DFT results

DFT (r2SCAN) gives an O vacancy with added H near the interface of SiO2 on Si0.75Ge0.25(001) strained to Si (z = 5.6 Å into amorphous SiO2, with z = 0 at interface 1) (remark: one site in one model; shallow levels aren't counted) a lowest-energy charge state with the Fermi level at the Si0.75Ge0.25 valence band edge of 1 e and a charge state with the lowest formation energy for EF at the CBM of Si0.75Ge0.25 of 0.00 e.